Calculated properties

Calculations on GaSiTe (No. 164) with r2SCAN+D4 yield an E_form of -0.26 eV/atom.
Calculations on Sn2RhMg (No. 62) with r2SCAN yield an E_form of -0.36 eV/atom.
Calculations on Al2GaInHg2S8 (No. 81) with HSE06+D3 yield an E_form of -0.80 eV/atom.
Calculations on Pt3OsSb3As3Te2 (No. 4) with r2SCAN+rVV10 yield an E_form of -0.43 eV/atom.
With r2SCAN, we obtain for WMgSr2O6 (No. 87) an E_form of -3.02 eV/atom.
Calculations on PaPo2 (No. 164) with r2SCAN+D4 yield an E_form of -0.69 eV/atom.
Calculations on La6N5F (No. 15) with r2SCAN yield an E_form of -1.84 eV/atom.
Calculations on ZnCu4Ni7 (No. 173) with r2SCAN yield an E_form of 0.00 eV/atom.